crystal & system & theory & remark & result \\
\hline
pristine GaAs(110) & etch step PF3(g) → F (on 1 Ga) + PF2 (on 1 As) (PF3 breaking its P-F bond), 1.35 nm² supercell & transition-state theory on HSE06-D3(BJ)//r2SCAN+rVV10 & not checked against measurements & log10 reaction rate (s⁻¹ per free site, from gas, 1 Torr, 25 °C) -2.4; log10 reaction rate (s⁻¹ per free site, from gas, 1 Torr, 250 °C) -0.8; log10 reaction rate (s⁻¹ per free site, from gas, 1 Torr, 600 °C) 0.3; log10 of the rate constant in s⁻¹ for passage from the adsorbed state through the TS at 25 °C 0.0; log10 of the rate constant in s⁻¹ for passage from the adsorbed state through the TS at 250 °C 5.3; log10 of the rate constant in s⁻¹ for passage from the adsorbed state through the TS at 600 °C 8.1 \\
H-terminated Si(110) (one H per surface Si atom) & etch step (*Si)(*SiH)2Si(CH3) + H2O(g) → (*Si)(*SiH)Si(CH3)(OH) + *SiH2 (H2O breaking the Si-Si chain bond), 1.25 nm² supercell & transition-state theory on HSE06-D3(BJ)//r2SCAN+rVV10 with a CCSD(T) cluster correction & r2SCAN+rVV10 missed its lab check on barriers & log10 reaction rate (s⁻¹ per free site, from gas, 1 Torr, 25 °C) -42.5; log10 reaction rate (s⁻¹ per free site, from gas, 1 Torr, 250 °C) -23.4; log10 reaction rate (s⁻¹ per free site, from gas, 1 Torr, 600 °C) -13.2; log10 of the rate constant in s⁻¹ for passage from the adsorbed state through the TS at 25 °C -36.1 \\
OH-terminated α-cristobalite SiO$_2$(101) with 4.9 OH nm⁻² as single silanols & reaction Zr-O-H* + GaMe3 → Zr-O-GaMe2* + CH4 (next cycle's ligand exchange; following O-H* + ZrCl4 → O-ZrCl3* + HCl and then O-ZrCl3* + H2O → O-ZrCl2(OH)* + HCl and then O-ZrCl2(OH)* + H2O → O-ZrCl(OH)2* + HCl and then O-ZrCl(OH)2* + H2O → O-Zr(OH)3* + HCl; the grafted Zr is bonded to one O and one OH of the surface), 1.63 nm² surface cell & transition-state theory on r2SCAN+rVV10 & this method missed its lab check on barriers & log10 reaction rate (s⁻¹ per free site, from the gas, 1 Torr, 100 °C) 2.1; log10 reaction rate (s⁻¹ per free site, from the gas, 1 Torr, 200 °C) 1.6; log10 reaction rate (s⁻¹ per free site, from the gas, 1 Torr, 300 °C) 1.2; log10 reaction rate (s⁻¹ per free site, from the gas, 1 Torr, 400 °C) 1.0; lg(k/s⁻¹) for passage over the barrier from the adsorbed state at 100 °C 2.8; lg(k/s⁻¹) for passage over the barrier from the adsorbed state at 200 °C 4.8 \\
β-Si$_3$N$_4$(0001), surface coverage 6.0 NH$_2$ nm⁻² and 6.0 NH nm⁻² & reaction N-Si(SiCl3)Cl2* + N2H4 → N-Si(SiCl3)Cl(NHNH2)* + HCl (co-reactant's ligand exchange; following N-H* + Si2Cl6 → N-Si(SiCl3)Cl2* + HCl; the grafted Si is bonded to one NH of the surface; SiCl3 = trichlorosilyl), surface cell area 1.50 nm² & transition-state theory on ωB97M-V//r2SCAN+rVV10 & r2SCAN+rVV10 missed its lab check on barriers; a higher saddle may lie on the way; the products lie above the transition state & base-10 logarithm of the per-site rate (s⁻¹, per free site) of barrier crossing from the gas at 1 Torr and 100 °C -1.0; base-10 logarithm of the per-site rate (s⁻¹, per free site) of barrier crossing from the gas at 1 Torr and 200 °C -0.4; base-10 logarithm of the per-site rate (s⁻¹, per free site) of barrier crossing from the gas at 1 Torr and 300 °C 0.0; base-10 logarithm of the per-site rate (s⁻¹, per free site) of barrier crossing from the gas at 1 Torr and 400 °C 0.3; common logarithm of the rate constant in s⁻¹ for the adsorbed reactant to cross the barrier at 100 °C 2.5; common logarithm of the rate constant in s⁻¹ for the adsorbed reactant to cross the barrier at 200 °C 5.0 \\
SH/H-terminated Ge(100)-(2×1) (one of each per dimer, all SH on one side of the row) & etch step (*Ge)2(*GeH)Ge(SH) + HF(g) → (*Ge)2(*GeH)GeF + H2S(g) (HF replacing SH), the Ge whose 2.27 Å bond is severed, initially bonded to S (2.27 Å) and Ge (2.45, 2.46, 2.51 Å), simulation cell of 1.28 nm² & transition-state theory on HSE06-D3(BJ)//r2SCAN+rVV10 with a CCSD(T) cluster correction & r2SCAN+rVV10 missed its lab check on barriers & log10 reaction rate (s⁻¹ per free site, from gas, 1 Torr, 25 °C) -15.4; log10 reaction rate (s⁻¹ per free site, from gas, 1 Torr, 250 °C) -7.5; log10 reaction rate (s⁻¹ per free site, from gas, 1 Torr, 600 °C) -3.3; log10 of the rate constant in s⁻¹ for passage from the adsorbed state through the TS at 25 °C -11.1; log10 of the rate constant in s⁻¹ for passage from the adsorbed state through the TS at 250 °C -0.9; log10 of the rate constant in s⁻¹ for passage from the adsorbed state through the TS at 600 °C 4.5 \\
H/Si$_{0.5}$Ge$_{0.5}$(100)-(2×1) with 1 H on every dimer atom & reaction Si-H* + SiCl4 → Si-SiCl3* + HCl (ligand exchange on a hydrogen-ended surface), surface cell area 1.22 nm² & transition-state theory on ωB97M-V//r2SCAN+rVV10 with a CCSD(T) cluster correction & not checked against measurements; one random arrangement of the alloy & base-10 logarithm of the per-site rate (s⁻¹, per free site) of barrier crossing from the gas at 1 Torr and 100 °C -22.5; base-10 logarithm of the per-site rate (s⁻¹, per free site) of barrier crossing from the gas at 1 Torr and 200 °C -17.3; base-10 logarithm of the per-site rate (s⁻¹, per free site) of barrier crossing from the gas at 1 Torr and 300 °C -13.8; base-10 logarithm of the per-site rate (s⁻¹, per free site) of barrier crossing from the gas at 1 Torr and 400 °C -11.4; common logarithm of the rate constant in s⁻¹ for the adsorbed reactant to cross the barrier at 100 °C -16.0; common logarithm of the rate constant in s⁻¹ for the adsorbed reactant to cross the barrier at 200 °C -9.9 \\